tetragonal beryllium zinc tin arsenide BeZnSn₂As₄(100) in I4̄2m, 14.4 Å film
functional: DFT (LDA)
remark: doubtful: it includes the strain energy of another functional's geometry
surface energy γ: 1.1 J/m2